RPBE predicts that cubic Al1 Au2 Hf1(110) surface (#225) has a hydrogen adsorption energy calculated with the RPBE functional of -0.19 eV, an oxygen adsorption energy calculated with the RPBE functional of -1.66 eV and a ΔE_H* − ΔE_O* (RPBE) of 1.47 eV.
r²SCAN predicts that G-phase Ti6Ni7Al16 has a mass density of 4.64 g cm⁻³, a formation energy with respect to competing phases of -29 meV/atom, an energy of cohesion of 4.68 eV/atom and a DOS at the Fermi level of 0.35 per eV per atom.
HSE predicts that monoclinic Ag2 Cd1 S1 Se3 Sn1 (#8) has a calculated electronic band gap of 0.81 eV.
r²SCAN predicts that Cu7MgSb8F48 (Fm-3m) has an atomic volume of 16.3 A^3/atom.
r²SCAN gives trigonal As2 Ca1 Mg2 (#164) a net spin moment of 0.00 μB/atom.
r2SCAN+rVV10 gives the (210) surface of A15 Mo3Si (Pm-3n) a work function of 4.52 eV.
r2SCAN+rVV10 predicts that tetragonal Ag1 Cu2 Sb1 Te4(114) surface (#121) has a surface energy of 0.45 J m⁻².
the study of a defect (r2SCAN+rVV10, against HSE06's band edges) gives C on S's site in Cd5SeS4 (R3m) a ΔHf of the defect at EF = E_VBM + Eg/2 in its most favorable growth limit of 4.84 eV.
r²SCAN gives hexagonal Er1 Mg1 Pd1 (#189) an elongation of the equilibrium morphology of 1.02, an ECS flatness of 1, a percentage area of the main crystallographic form in the equilibrium habit of 44 %, a surface energy weighted by Wulff facet area fractions of 1.12 J m⁻², an E_f of a 5 nm nanoparticle of -0.526 eV/atom and a sphericity (Wulff construction) of 0.96.
HSE predicts that monoclinic Cd1 Cu2 S2 Se2 Sn1 (#5) has an atomic volume of 23.1 A^3/atom.
r²SCAN gives Sc3Hf2Sb3 (P63/mcm) an atomic volume of 22.4 A^3/atom.
r²SCAN predicts that orthorhombic As1 Ga1 Sr1(101) surface (#62) (remark: on (101), next to Ga and Sr) has a dissociative adsorption barrier of gas-phase H2 (r2SCAN) of 0.714 eV, an activation barrier Ea for H2(ads) dissociation calculated with the r2SCAN functional of 0.80 eV, a r2SCAN saddle-point energy for H2 dissociation of 0.71 eV and a r2SCAN dissociative adsorption energy of H2 (adjacent fragments) of -0.24 eV.